crystal	space group	system	functional	atomic spin population (Voronoi partitioning) [electrons]
diamond cubic Si	Fd-3m	Al on Si's site next to interstitial Cr, charge +1, spin 2, about Cs symmetry, nucleus: Si with 3 Si at 2.34 to 2.39 Å, 1 Al at 2.47 Å and 1 Cr at 2.75 Å, 2.75 Å from the atom with the most spin	DD-PBE0 on HSE06 geometries	0.067